compound & method & remark & reaction barrier measured from the adsorbed reactant [eV] \\
\hline
surface reaction CH3CH(CH3)NC(CH2)NC(CH2)CH3* → CH3C(CH2)NC(CH2)NC(CH3)CH3* + H* over η2-CuAl(001) (Al/Cu termination, b < c < a setting) & rev-vdW-DF2 & this method missed its lab check & 1.28 \\